formula & space group & case & theory & remark & calculated minimum direct band gap [eV] & expt. \\
\hline
GeSb$_{2}$SeTe$_{3}$ & - & 2D slab, -1% uniaxial strain along a shortest lattice vector & PBE0@PBE & doubtful: the step to a band edge, which was taken from another method's bands, may not hold here & 1.669 & - \\
CsBr & P63/mmc & - & GW (G₀W₀@LDA) & - & 6.606 & CsBr (CsCl type, Pm-3m): band gap 7.3 eV (mostly low-temperature values) \\
lead telluride (PbTe) & Cmcm, No. 63 & - & rVV10 & - & 0.924 & PbTe (rocksalt, Fm-3m): smallest direct gap 0.32 eV (300 K) \\
sodium lithium niobium oxide (NaLiNb$_{2}$O$_{6}$) & Cmmm, No. 65 & - & HSE06@PBE & - & 3.988 & - \\
SnTe & F-43m & - & PBE & - & 0.837 & SnTe (Fm-3m): band gap 0.3 eV (0 K) \\
aluminum tantalum oxide (AlTaO$_{4}$) & C2/m, No. 12 & +1.5% uniaxial strain along [010] & HSE06@PBE & - & 6.173 & - \\
HfO2 & P42/nmc & +2.25% biaxial strain in the (001) plane & PBE & - & 4.228 & unstrained HfO2 (phase not stated): smallest direct gap 5.9 eV \\
LiCoF4 & P21/c & no spin & HSEsol & - & 3.455 & - \\